Simulation summary

* CoTl2GeO6 in R3, No. 146, Pb on the Tl site (site 2 of 2), 1 in 8: DFT (PBEsol) (remark: doubtful: two programs disagree under PBEsol) ΔE_sub -0.65 eV
* TiMo3Se3Te5 in P1, No. 1, Sb on the Se site (next to 1 Mo and 2 Ti), 1 in 6: HSE06 hybrid DFT electronic density of states near the Fermi level (within about 0.4 eV) 0.297 states/eV per atom
* La2Au3ZnGa4 in P-4m2, No. 115, Ge on the Ga site (site 1 of 3), 1 in 16: r2SCAN meta-GGA ΔE_sub 0.34 eV
* MgTiIrAl in F-43m, No. 216: HSE06 hybrid DFT computed direct gap Eg,dir 1.848 eV
* BaSr2RhO5 in Immm, No. 71: HSE06 hybrid DFT (remark: doubtful: it includes the strain energy of another functional's geometry) heat of formation -2.18 eV per atom
* Y4Ag3Zn in P4/mmm, No. 123, Sn on the Zn site, 1 in 4: r2SCAN meta-GGA lattice parameter a 3.610 Å, lattice constant c 14.60 Å, average distance from the impurity site to the 8 nearest atoms 3.172 Å, ΔV_atom/V_atom 1.196 %
* Hf2TiGeO8 in P2, No. 3, neutral Ti interstitial, 36-atom cell: GW (G0W0 from r2SCAN) computed largest gap near EF 1.975 eV, computed energy of the lowest unoccupied state relative to the highest occupied state 1.644 eV
* SnGe4 in I41/a, No. 88: PBEsol+D3(BJ) electronic density of states near the Fermi level (within about 0.2 eV) 0.022 states/eV per atom
* NbTeI3 in P2/c, No. 13, 2D sheet, 2 layers: DFT-LDA electron effective mass m* 0.73 m₀
* Ti6Ni3AgAl2 in I4mm, No. 107: HSE06 hybrid DFT computed band gap 0.00 eV
* Li6Ni2Ag in C2/m, No. 12: DFT (PBEsol) electronic density of states near the Fermi level (within about 0.4 eV) 0.414 states/eV per atom
* AgNCO in Cmcm, No. 63, neutral Ag interstitial, 32-atom cell, from the pure elements: r2SCAN+D3(BJ)-ATM formation enthalpy 2.07 eV
* Sc3BiTe2, slab model of the (001) surface, about 12 Å thick (on the ordered crystal's own axes), with S for the outermost Te: HSE06 hybrid DFT computed band gap 0.00 eV
* V4SbSe8 in F-43m, No. 216: DFT (PBEsol) electronic density of states near the Fermi level (within about 0.4 eV) 0.624 states/eV per atom, spin polarisation near the Fermi level -9.60 %, G_Hill 20.29 GPa, VRH Young's modulus 54.82 GPa, elastic constant C11 88.50 GPa, elastic constant C12 47.83 GPa
* Hg2ZnSeTe2 in P3m1, No. 156, neutral Se-on-Hg antisite (next to 4 Te), 24-atom cell: r2SCAN meta-GGA net spin magnetic moment per cell 2 μB, max. atomic spin moment ms 0.588 μB
* Mg2MnI6, neutral Mg vacancy in a sheet, 36-atom cell: r2SCAN meta-GGA net spin magnetic moment per cell 18 μB, max. atomic spin moment ms 4.617 μB
* CaIrNi in C2/m, No. 12: optB88-vdW electronic density of states near the Fermi level (within about 0.4 eV) 0.737 states/eV per atom
* ZrSe2 in P63mc, No. 186, S on the Se site (site 2 of 2), 1 in 16: CAM-B3LYP computed largest gap near EF 3.738 eV, computed energy of the lowest unoccupied state relative to the highest occupied state 3.738 eV; vs experimental value: undoped ZrSe2 (1T, P-3m1): band gap 1.1 eV
* WAl12 in Im-3, No. 204: r2SCAN meta-GGA electronic density of states near the Fermi level (within about 0.4 eV) 0.315 states/eV per atom
* (1 1 0) ScNiSn surface in F-43m, No. 216, 10.8 Å film: vdW-DF-cx (remark: doubtful: it includes the strain energy of another functional's geometry) surface formation energy 1.52 J/m^2
* Ti8NbWN10 in Cmmm, No. 65: DFT (PBEsol) mean atomic volume 9.5 Å³/atom
* BaAu2GeSn in P4/nmm, No. 129: HSE06 hybrid DFT electronic density of states near the Fermi level (within about 0.4 eV) 0.371 states/eV per atom
* PbCd5Se6 in R3, As substituting for Se (site 2 of 4), 1 in 24: r2SCAN+rVV10+SOC (remark: doubtful: it includes the strain energy of another functional's geometry) ΔE_sub 1.77 eV
* (10-10) ScZrIn surface in P63/mmc, No. 194, 4.3 Å film: r2SCAN+D3(BJ)-ATM surface formation energy 1.62 J/m^2
* Ga3AlP2NAs in Pm: GFN1-xTB (tight binding) bulk modulus K 70 GPa
* (1 1 0) CrRh4 surface in I4/m, No. 87, 12.6 Å film: BLYP magnetization M 0.27 μB/atom
* YPd3Au4 in C2/m, neutral Y-on-Pd antisite (next to 8 Au and 4 Pd), 32-atom cell: r2SCAN meta-GGA electronic density of states near the Fermi level (within about 0.4 eV) 0.402 states/eV per atom
* KCuO2, slab model of the (100) surface, about 9 Å thick: r2SCAN meta-GGA electron affinity 3.08 eV
* (0 0 1) Ba2GaSe surface in Cmcm, No. 63, 6.8 Å film: vdW-DF-cx (remark: doubtful: it includes the strain energy of another functional's geometry) surface formation energy 0.79 J/m^2
* (1 1 0) Fr2KYBr6 surface in Fm-3m, No. 225, 8.2 Å film: HSE06 hybrid DFT electron affinity 1.90 eV
* MgFeRhPt in F-43m, No. 216: r2SCAN meta-GGA electronic density of states near the Fermi level (within about 0.4 eV) 0.668 states/eV per atom, spin polarisation near the Fermi level -62.26 %, max. atomic spin moment ms 3.524 μB
* KFeAs in P4/nmm, No. 129, Co on the Fe site, 1 in 8: PBEsol+DMFT largest persistent d-electron local moment in the paramagnet 0.549 μB, largest instantaneous d-shell magnetic moment 1.855 μB